Formula & Space group & System & Functional & γ$_{surf}$ [J m-2] \\
\hline
Ta$_{4}$Ir & I4/m, No. 87 & (1 0 0) surface & r2SCAN meta-GGA & 2.9 \\